compound; space group; system; functional; remark; result
orthorhombic CoWP; #62; under biaxial strain of +1% in the (001) plane, other dimensions fixed; GGA-PBE; doubtful: the average over energy may be far from the value at the Fermi level itself, and can even change the other way; near-Fermi-level density of states (DOS, window half-width ≈ 0.4 eV) 0.641 states/eV per atom
tetragonal Ir2RhCoAl4; #123; -; SevenNet-l3i5 (machine-learned potential); -; ΔEf -0.91 eV/atom
rhombohedral PbSnSbBi; #160; pressurized to 0.5 GPa; GGA-PBE; -; "near-Fermi-level density of states (DOS, window half-width ≈ 0.2 eV) 0.540 states/eV per atom; Fermi-surface average of vF 6.740 10⁵ m/s"
WMoSe4; -; sheet; GGA-PBE; -; electron affinity (EA) 4.96 eV
orthorhombic SrF2; -; -; LDA; -; calculated E_gap 6.62 eV
rhombohedral ScSbSTe2; #160; -; optB88-vdW; without LO-TO splitting; highest Γ-point phonon frequency 240 cm⁻¹
wurtzite GaAs; -; -; GGA-PBEsol; -; lowest ω_opt(Γ) (< 0 if imaginary) 53.13 cm⁻¹
hexagonal PtAu; #187; +1% [0001] uniaxial strain; PET-OMat-S (machine-learned potential); -; volume 16.8 Å^3/atom